## KLa2TaO6 (C2/m)
r²SCAN results
cohesive energy with SOC: 6.66 eV per atom

## La3FeWO6S3 (P6_3/m)
r²SCAN results
cohesive energy with SOC: 6.24 eV per atom